First-principles data

capture of a free electron by vapor-phase Mo(CO)4(PH3) with dissociation to Mo(CO)3(PH3)⁻ + CO by ωB97M-V//ωB97X-D3(BJ) (remark: not checked against measurements) → thermochemical threshold energy at 0 K 0.47 eV
interstitial H in amorphous In-Ga-Zn-O with an In:Ga:Zn atomic ratio of 1:1:2, averaged over sites by HISS (remark: a learned potential made the glass; leaves out levels buried in the valence band, so may be too shallow) → filled Kohn-Sham level of H relative to the conduction band minimum (charge -1) -2.80 eV
amorphous In-Ga-O with In:Ga = 1:1, In atom (neighbours O at 2.12, 2.13, 2.18, 2.19 and 2.29 Å; nearest metal Ga at 3.06 Å; 5.94 Å from the defect) at an O vacancy holding one H (charge 0; as H on metal; the missing O was bonded to 3 In; nearest metals In at 1.9 Å, In at 2.1 Å, Ga at 3.2 Å, In at 3.3 Å and In at 3.5 Å) by HSE06 on r2SCAN geometries (remark: not checked against measurements; a learned potential made the glass; it may ionize in a larger cell; this method's Ga and In couplings were 30 to 70% too small in two measured radicals; the isotropic part lacks core polarization; this form is never the stable one in HSE06) → isotropic ¹¹⁵In hyperfine coupling 95.0 MHz, principal ¹¹⁵In hyperfine value (smallest in size) 95.0 MHz, principal ¹¹⁵In hyperfine value (middle in size) 95.0 MHz, principal ¹¹⁵In hyperfine value (largest in size) 96.0 MHz
pair of neutral Ar and Nb atoms in vacuum, lowest state found, E(AB) − E(A) − E(B) by scalar-relativistic Hartree-Fock (remark: not checked against measurements) → interaction energy (0.25 Å apart) 8006.7 eV, interaction energy (0.3 Å apart) 5276.4 eV, interaction energy (0.35 Å apart) 3687.2 eV, interaction energy (0.4 Å apart) 2588.8 eV, interaction energy (0.45 Å apart) 1842.4 eV, interaction energy (0.5 Å apart) 1353.0 eV
clean W(110) surface, reaction [C2H5O]* + HfCp2Me2 → Me* + [C2H5O]Hf(C5H5)2Me (HfCp2Me2 = bis(cyclopentadienyl)dimethylhafnium) at a full inhibitor layer of ethanol (bound by EtOH → C2H5O* + ½ H2; 6.7 per nm²), 1.48 nm² surface unit cell by r2SCAN+rVV10 (remark: an inhibitor lifts off the surface, over an unknown barrier; includes a rearrangement of the surface) → reacting Hf-O distance at the transition state 2.07 Å, reacting Hf-C distance at the transition state 2.75 Å, reacting C-W distance at the transition state 3.07 Å
atomic O adsorbed on α-quartz SiO2(10-10) with 7.6 vicinal silanols per nm², coverage 0.76 per nm², reacted: O2H (with OH from the surface, on Si) by ωB97M-V//r2SCAN+rVV10 (remark: the same calculation in r2SCAN+rVV10 missed its lab check; other products may be lower) → reactive adsorption energy from the gas (negative if exothermic) -1.50 eV
SiH3Cl adsorbed on bare Ge(100), with buckled dimers (p(2×2)), coverage 0.78 per nm², intact by rev-vdW-DF2//r2SCAN+rVV10 (remark: the same calculation in r2SCAN+rVV10 missed its lab check; at best metastable, as a reacted form is lower in r2SCAN+rVV10) → adsorption energy (negative if bound) -0.39 eV
zinc-blende SiGe [F-43m], Nb on Si's site, an ordered alloy, net spin 1 μB at charge 0 and 2 μB at charge -1 by DD-r2SCAN → mass-weighted displacement ΔQ between the charge states (0/-1) 0.80 amu^½ Å, largest displacement of an atom between the charge states (0/-1) 0.02 Å
substoichiometric polar Pca2_1 HfO2 with uncompensated oxygen vacancies occupying 1.56% of the O sublattice, (111) film at 0% biaxial strain, Hf32O63 cell, uniform polarization reversal through the tetragonal structure by r²SCAN (remark: the same calculation in r2SCAN+rVV10 missed its lab check; real films switch at far lower fields) → intrinsic coercive field from the path's steepest slope (forward) 19.1 MV/cm, intrinsic coercive field from the path's steepest slope (backward) 19.2 MV/cm
H at the coincidence interface of Ir(111) with bcc Ta(110), area per solute 0.77 nm², surface cell ratio 6:5, relative rotation 19.5°, residual Ta strain 0.8% / -1.3% by PBEsol (remark: the same calculation in r2SCAN missed its lab check; an idealized interface, with no sites tried inside the Ta; the conductor would break within itself first) → Rice-Wang change in the work of separation per solute atom (negative if embrittling) (solute on the Ta fracture surface) -0.73 eV
amorphous mixed oxide of indium, gallium and zinc in the atomic proportions 2:1:1, Zn atom (bonded to 3 O; 3.80 Å from the defect) at an O vacancy holding one H (charge +1; as H on metal; the missing O was bonded to 1 In, 1 Ga and 1 Zn; nearest metals Ga at 1.8 Å, In at 2.3 Å, Zn at 2.6 Å, Ga at 3.3 Å and Zn at 3.5 Å) by LAK on r2SCAN geometries (remark: such values missed their lab check; a learned potential made the glass) → quadrupole coupling C_Q of ⁶⁷Zn 54.0 MHz
4H-carborundum, Sn atom occupying a Si lattice site, 4H, Si h-site, charge state 0, isotropic average by PBEsol (partly with r2SCAN force constants) + T-matrix and Boltzmann transport (remark: the same calculation in r2SCAN missed its lab check; rough, as it's largely extrapolated to long waves; from a small supercell, whose images affect the defect strongly) → lattice thermal conductivity at 300 K (1e21 defects/cm³) 55.9 W/(m K)
Lu-substituted wurtzite GaN (8.33% cation-site substitution), (0001) film, in-plane biaxial strain -2%, a single quasi-random Ga44Lu4N48 configuration, best (lowest) unconstrained path found for reversing P in 48 f.u. by PBEsol (remark: not checked against measurements) → switching barrier 109.2 meV per formula unit
gas-phase reaction Ru(Me-amd)2(CO)2 + NH3 → Ru(NH2)(Me-amd)(CO)2 + HMe-amd, Me-amd: N,N'-dimethylacetamidinato by r2SCAN-D4//PBE0-D3(BJ) (remark: not checked against measurements; the saddle lies below the separated products; the reactants first form a complex; the barrier from the reactants' complex may be much higher) → activation enthalpy at 298 K (one step, from separated reactants) -23.8 kJ/mol
monoclinic hafnium dioxide, Si atom occupying a Hf lattice site, neutral charge state, relaxed off-site Si, defect density 1e20 cm^-3, relaxation time approximation at 300 K by r2SCAN + T-matrix and Boltzmann transport (remark: this method missed its lab check; the host's anharmonic force constants fit less well than usual) → phonon frequency (below which 50% of the heat is carried) 2.0 THz, phonon mean free path (below which 50% of the heat is carried) 33 nm
gas-phase dissociative electron attachment e⁻ + OsCp → Os + Cp⁻ by ωB97M-V//ωB97X-D3(BJ) (remark: not checked against measurements; a structure keeps a stray imaginary mode) → thermochemical threshold energy at 0 K 1.27 eV
N(Si)2 dangling-bond defect near the interfaces of Si3N4 with the polar faces of GaN, 2.4 Å into the amorphous Si3N4 from interface 2, the N face, (000-1), of GaN against Si3N4, total charge 0, reaction: N• + H2 → N-H + H by r2SCAN + harmonic transition-state theory (remark: one path at one site in one model; the released atom ends up bonded, not free; only H's modes are counted; no tunnelling; not checked against measurements) → kinetic isotope effect on the forward rate, hydrogen over deuterium (at 125 °C) 4.1, kinetic isotope effect on the forward rate, hydrogen over deuterium (at 400 °C) 2.6
otherwise saturated Cl/Si(001)-(2×1) surface, reaction SiH3Cl(g) → SiH3* + Cl* (dissociative adsorption) at the two atoms of one dimer (bare Si and bare Si), 2.36 nm² surface cell by HSE06-D3(BJ)//r2SCAN+rVV10 (remark: its k-points omit Γ, so the gap may be too wide) → calculated gap of the thin slab with its surface states (before the step) 1.56 eV, highest occupied level of the slab (before the step, relative to vacuum) -6.31 eV, lowest unoccupied level of the slab (before the step, relative to vacuum) -4.75 eV, calculated gap of the thin slab with its surface states (at the transition state) 1.96 eV, calculated gap of the thin slab with its surface states (with the products adsorbed) 2.29 eV
bare Cu(111), surface Cu atom (bonded to H and 9 Cu, and to Ge of the adsorbate; 0.1 Å above the adsorbate-free surface's top heavy atom; one of 2 alike) beside intact adsorbed Ge2H6, coverage 1.14 per nm² by PBEsol ΔSCF on r2SCAN+rVV10 geometries (remark: its lab check passed, but had no case like this; partly dissociated, with a bond stretched by over 18%; at best metastable, as a reacted form is lower) → core-level Cu 2p3/2 binding energy (from the Fermi level, calibrated to one measured line) 933.19 eV, core-level Cu 2p3/2 binding-energy shift (relative to the substrate's own line) 0.37 eV
gas-phase ligand exchange Ni(CH2CHCH2)Cp + SiH2Cl2 → NiCpCl + SiH2ClCH2CHCH2 by PW6B95-D3(BJ)//ωB97X-D3(BJ) (remark: not checked against measurements) → activation enthalpy at 298 K (from separated reactants, triplet path) 72.0 kJ/mol
zinc-blende cadmium(II) sulfide [F-43m], Fe atom occupying a Cd lattice site by DD-RSH-CAM → distance from the Fe atom to its nearest neighbour, S (charge +1) 2.35 Å, displacement of the Fe atom from the lattice site (charge +1) 0.01 Å, distance from the Fe atom to its nearest neighbour, S (charge 0) 2.45 Å, displacement of the Fe atom from the lattice site (charge 0) 0.03 Å
Si-O bond breaking in silicon oxynitride (modeled by the cluster Si(OSiH3)2(NH2)-OSiH3) by H2O with assistance from H3PO4 in aqueous solution, 1 M etchant, 3 more waters treated explicitly, associative channel by r2SCAN-D4/SMD//B3LYP-D4 (remark: this method missed its lab check) → Gibbs energy of the product complex relative to the separated reactants (25 °C) 4.1 kJ/mol
Mo2Ni6P3 [Pmmn], r²SCAN geometry, a < c < b setting by PBEsol → ballistic conductance per area (across the (111) plane) 0.388 ×10¹⁵ S/m²
CH3NHCH2C* dissociation to CH3NHCHC* + H* at the (111) surface of nickel by rev-vdW-DF2 (remark: not checked against measurements) → reaction energy (each species adsorbed separately) -0.18 eV
gas-phase ion-pair formation e⁻ + Al(nBu)Cl2 → AlCl2⁻ + nBu⁺ (rearranged) + e⁻ by B2GP-PLYP-D3(BJ)//ωB97X-D3(BJ) (remark: not checked against measurements) → thermochemical threshold energy at 0 K 8.16 eV
gas-phase SH⁺ formation via e⁻ + Sn(SH)3 → Sn(SH)2 + SH⁺ + 2e⁻ by r2SCAN-D4//ωB97X-D3(BJ) (remark: not checked against measurements) → thermochemical threshold energy at 0 K 11.72 eV
amorphous mixed oxide of indium, gallium and zinc in the atomic proportions 2:1:2, O atom (bonded to 2 In, 1 Ga and 1 Zn; 2.30 Å from the defect) at an O vacancy (charge +2; the missing O was bonded to 2 In, 1 Ga and 1 Zn; nearest metals Zn at 1.9 Å, Ga at 2.0 Å, In at 2.4 Å, In at 2.6 Å and Ga at 3.3 Å) by r²SCAN (remark: not checked against measurements; a learned potential made the glass; without the cell's charged background, about 0.2 eV higher per unit of positive charge; with the core hole its sign may differ) → initial-state O 1s binding-energy shift (relative to its element's mean in the defect-free film) -0.04 eV, initial-state O 1s binding-energy shift (relative to the same atom without the defect) -0.12 eV
InCl3 on hydroxylated β-phase Ga2O3(010), 5.8 terminal and 5.8 bridging OH per nm², undissociated, 0.73 molecules/nm² by r2SCAN+rVV10 → net Bader charge on the adsorbate -0.07 e, vacuum level shift on adsorption 0.88 eV
SiClI2* → SiI2* + Cl* on the Si-terminated C54-TiSi2(111) surface by harmonic transition-state theory on RPBE//rev-vdW-DF2 → log10 of the forward rate constant in s⁻¹ (200 °C) 10.5, log10 of the forward rate constant in s⁻¹ (300 °C) 10.8, log10 of the forward rate constant in s⁻¹ (400 °C) 11.1, log10 of the backward rate constant in s⁻¹ (300 °C, per site at unit coverages) 11.1
Ca2Pd2In [C2/c], r2SCAN structure, axes b < c < a by HSE06 + Boltzmann transport with a constant mean free path (remark: not checked against measurements) → transverse orbital magnetoresistance Δρ/ρ (averaged over three axes, with field times mean free path at 100 T nm) 3.3 %, transverse orbital magnetoresistance Δρ/ρ (averaged over three axes, with field times mean free path at 1000 T nm) 58 %, longitudinal orbital magnetoresistance Δρ/ρ (averaged over three axes, with field times mean free path at 100 T nm) 2.0 %, longitudinal orbital magnetoresistance Δρ/ρ (averaged over three axes, with field times mean free path at 1000 T nm) 33 %
a-Si3N4 with 4.3 NH2/nm² and 4.3 NH/nm², reaction Ru(tmm)(CO)3 → Ru(tmm)(CO)2* + CO (Ru(tmm)(CO)3 = tricarbonyl(trimethylenemethane)ruthenium) at a full inhibitor layer of 2,2,6,6-tetramethyl-3,5-heptanedione (enol) (bound by Hthd + NH2* → C11H19O2* + NH3; 1.7 per nm²), 1.16 nm² surface unit cell by optB88-vdW//r2SCAN+rVV10 (remark: not checked against measurements; from a constrained structure, not a true saddle; its edge-sharing tetrahedra may be unusually reactive; one patch of a glass that a learned potential made; the slab has a lower form) → transition-state energy (relative to the separated reactants) 4.53 eV, activation barrier (from the adsorbed state) 5.21 eV, shift of the transition-state energy by the inhibitor (inhibited less uninhibited surface, each at its best site) 3.82 eV
0.25 ML O(fcc)/Ir(111)-(2×2), C atom (in C10H10Co2O4; bonded to H, C and Co, and to Ir of the surface) of reacted dicobalt hexacarbonyl tert-butylacetylene (split into C10H10Co2O4 (on Ir), CO (on Ir and O) and CO2 (with O from the slab, with no bond to the surface)), coverage 0.98 × 10¹⁴ cm⁻² by RPBE ΔSCF on r2SCAN+rVV10 geometries (remark: not checked against measurements; other products may be lower) → core-level C 1s binding-energy shift (relative to C bonded to H, C and 2 Co in gaseous CCTBA, after adding the adsorbate-free surface's work function) -1.49 eV